r²SCAN+rVV10 predicts that Y$_{8}$GeTe$_{3}$S$_{3}$ in No. 166 has an electrons per atom (filled shells, Te 5s) of 1.6, a band centre from the Fermi level (filled shells, Te 5s) of -12.51 eV, an electrons per atom (filled shells, Te 5p) of 4.5, a band centre from the Fermi level (filled shells, Te 5p) of -4.12 eV, an electrons per atom (filled shells, S 3p) of 4.6 and a band centre from the Fermi level (filled shells, S 3p) of -5.49 eV. r²SCAN+U predicts that Ra$_{2}$NiTe$_{3}$O$_{12}$ in No. 166 has an electrons per atom (filled shells, O 2p) of 5.1 and a band centre from the valence band top (filled shells, O 2p) of -3.02 eV. r2SCAN predicts that La$_{2}$CuZnAs$_{2}$O$_{2}$ in No. 115 has an electrons per atom (filled shells, Zn 3d) of 10, a band centre from the Fermi level (filled shells, Zn 3d) of -7.16 eV, an electrons per atom (filled shells, As 4s) of 1.7, a band centre from the Fermi level (filled shells, As 4s) of -10.67 eV, an electrons per atom (filled shells, As 4p) of 4.2 and a band centre from the Fermi level (filled shells, As 4p) of -2.45 eV. r2SCAN predicts that Tb$_{2}$Ni$_{2}$Sn in No. 127 has an electrons per atom (filled shells, Sn 5p) of 2.9 and a band centre from the Fermi level (filled shells, Sn 5p) of -2.75 eV. r2SCAN predicts that KBaVO$_{4}$ in No. 62 has an electrons per atom (filled shells, O 2p) of 5.0 and a band centre from the valence band top (filled shells, O 2p) of -1.50 eV. r2SCAN predicts that SrAu2Ge2 in P4/nmm has an electrons per atom (filled shells, Au 5d) of 9.6, a band centre from the Fermi level (filled shells, Au 5d) of -5.09 eV, an electrons per atom (filled shells, Ge 4s) of 1.7, a band centre from the Fermi level (filled shells, Ge 4s) of -8.46 eV, an electrons per atom (filled shells, Ge 4p) of 3.2 and a band centre from the Fermi level (filled shells, Ge 4p) of -3.21 eV. r2SCAN predicts that Hf4Ni3Cu in Pmm2 has an electrons per atom (filled shells, Hf 5d) of 3.1, a band centre from the Fermi level (filled shells, Hf 5d) of -2.45 eV, an electrons per atom (filled shells, Ni 3d) of 8.8, a band centre from the Fermi level (filled shells, Ni 3d) of -2.54 eV, an electrons per atom (filled shells, Cu 3d) of 9.6 and a band centre from the Fermi level (filled shells, Cu 3d) of -4.06 eV. r2SCAN predicts that TmPtAs in P63/mmc has an electrons per atom (filled shells, As 4p) of 3.8 and a band centre from the Fermi level (filled shells, As 4p) of -4.07 eV. r²SCAN+rVV10 predicts that CBr3F in Pnma has an electrons per atom (filled shells, C 2p) of 1.8, a band centre from the valence band top (filled shells, C 2p) of -5.97 eV, an electrons per atom (filled shells, Br 4p) of 5.0, a band centre from the valence band top (filled shells, Br 4p) of -1.54 eV, an electrons per atom (filled shells, F 2p) of 5.2 and a band centre from the valence band top (filled shells, F 2p) of -6.01 eV. r2SCAN predicts that NaTl$_{3}$Mo$_{2}$O$_{8}$ in No. 164 has an electrons per atom (filled shells, Tl 6s) of 1.9, a band centre from the valence band top (filled shells, Tl 6s) of -2.70 eV, an electrons per atom (filled shells, Tl 6p) of 0.5, a band centre from the valence band top (filled shells, Tl 6p) of -2.98 eV, an electrons per atom (filled shells, Mo 4d) of 3.5 and a band centre from the valence band top (filled shells, Mo 4d) of -4.08 eV. r2SCAN predicts that SrCaLaSbO$_{6}$ in No. 7 has an electrons per atom (filled shells, La 5d) of 1.2, a band centre from the valence band top (filled shells, La 5d) of -1.97 eV, an electrons per atom (filled shells, La 4f) of 0.2, a band centre from the valence band top (filled shells, La 4f) of -1.19 eV, an electrons per atom (filled shells, Sb 5s) of 0.7 and a band centre from the valence band top (filled shells, Sb 5s) of -6.94 eV. r²SCAN+rVV10 gives MoSe$_{4}$Br in No. 2 an electrons per atom (filled shells, Mo 4d) of 5.1, an electrons per atom (filled shells, Se 4p) of 4.0, a band centre from the valence band top (filled shells, Se 4p) of -3.14 eV, an electrons per atom (filled shells, Br 4p) of 5.4 and a band centre from the valence band top (filled shells, Br 4p) of -1.41 eV. r2SCAN predicts that ZrZn2Ga in P4/mmm has an electrons per atom (filled shells, Ga 4p) of 2.8 and a band centre from the Fermi level (filled shells, Ga 4p) of -2.99 eV. r²SCAN+U predicts that ZnCoFe$_{4}$O$_{8}$ in No. 160 has an electrons per atom (filled shells, Zn 3d) of 9.9, a band centre from the valence band top (filled shells, Zn 3d) of -5.11 eV, an electrons per atom (filled shells, Co 3d) of 7.2, a band centre from the valence band top (filled shells, Co 3d) of -2.83 eV, an electrons per atom (filled shells, Fe 3d) of 5.7 and a band centre from the valence band top (filled shells, Fe 3d) of -6.48 eV. r2SCAN predicts that Mg$_{3}$Si$_{2}$ in No. 127 has an electrons per atom (filled shells, Si 3p) of 3.9 and a band centre from the Fermi level (filled shells, Si 3p) of -3.24 eV. r2SCAN predicts that Li2EuGeSe2S2 in C2 has an electrons per atom (filled shells, Se 4p) of 4.7, a band centre from the valence band top (filled shells, Se 4p) of -3.59 eV, an electrons per atom (filled shells, S 3p) of 4.8 and a band centre from the valence band top (filled shells, S 3p) of -3.95 eV. r2SCAN predicts that CaFeTa$_{2}$N$_{4}$ in No. 63 has an electrons per atom (filled shells, Fe 3d) of 6.5, a band centre from the Fermi level (filled shells, Fe 3d) of -3.10 eV, an electrons per atom (filled shells, Ta 5d) of 3.1, a band centre from the Fermi level (filled shells, Ta 5d) of -4.87 eV, an electrons per atom (filled shells, N 2p) of 4.3 and a band centre from the Fermi level (filled shells, N 2p) of -5.17 eV. r2SCAN predicts that V6CoAs in Pm-3 has an electrons per atom (filled shells, As 4p) of 3.8 and a band centre from the Fermi level (filled shells, As 4p) of -5.09 eV. r²SCAN+U gives BiCrGeO$_{5}$ in No. 2 an electrons per atom (filled shells, Ge 4s) of 0.5, a band centre from the valence band top (filled shells, Ge 4s) of -8.23 eV, an electrons per atom (filled shells, Ge 4p) of 1.0, a band centre from the valence band top (filled shells, Ge 4p) of -5.38 eV, an electrons per atom (filled shells, O 2p) of 5.0 and a band centre from the valence band top (filled shells, O 2p) of -3.63 eV. r²SCAN+rVV10 gives C$_{6}$H$_{14}$Cl$_{6}$N$_{2}$Pt in No. 166 an electrons per atom (filled shells, C 2p) of 2.9, a band centre from the valence band top (filled shells, C 2p) of -5.46 eV, an electrons per atom (filled shells, Cl 3p) of 5.4 and a band centre from the valence band top (filled shells, Cl 3p) of -1.64 eV. r2SCAN predicts that Ti$_{4}$CoSn in No. 124 has an electrons per atom (filled shells, Ti 3d) of 2.9, a band centre from the Fermi level (filled shells, Ti 3d) of -1.37 eV, an electrons per atom (filled shells, Co 3d) of 7.9, a band centre from the Fermi level (filled shells, Co 3d) of -2.38 eV, an electrons per atom (filled shells, Sn 5s) of 1.3 and a band centre from the Fermi level (filled shells, Sn 5s) of -8.20 eV. r2SCAN predicts that TaNb$_{4}$Pt in No. 11 has an electrons per atom (filled shells, Ta 5d) of 4.0, a band centre from the Fermi level (filled shells, Ta 5d) of -1.95 eV, an electrons per atom (filled shells, Nb 4d) of 4.2, a band centre from the Fermi level (filled shells, Nb 4d) of -1.98 eV, an electrons per atom (filled shells, Pt 5d) of 8.8 and a band centre from the Fermi level (filled shells, Pt 5d) of -4.18 eV. r2SCAN gives V$_{8}$CN$_{2}$ in No. 12 an electrons per atom (filled shells, V 3d) of 3.8, a band centre from the Fermi level (filled shells, V 3d) of -2.10 eV, an electrons per atom (filled shells, C 2p) of 3.4, a band centre from the Fermi level (filled shells, C 2p) of -4.59 eV, an electrons per atom (filled shells, N 2p) of 4.1 and a band centre from the Fermi level (filled shells, N 2p) of -6.16 eV. r2SCAN gives UPu2N4 in Pbam an electrons per atom (filled shells, U 6d) of 1.8, a band centre from the Fermi level (filled shells, U 6d) of -4.20 eV, an electrons per atom (filled shells, U 5f) of 2.6, a band centre from the Fermi level (filled shells, U 5f) of -2.34 eV, an electrons per atom (filled shells, Pu 6d) of 1.5 and a band centre from the Fermi level (filled shells, Pu 6d) of -3.61 eV.